- rhombohedral BiRuO3 (R3m): DFT (PBE) DOS within ~0.2 eV of E_F 0.577 states/eV per atom, spin polarization near E_F 1.21 %, maximum local spin moment 0.220 μ_B
- monoclinic Ni4SiTi3 (Pm): DFT (PBE) (remark: doubtful) DOS within ~0.2 eV of E_F 0.539 states/eV per atom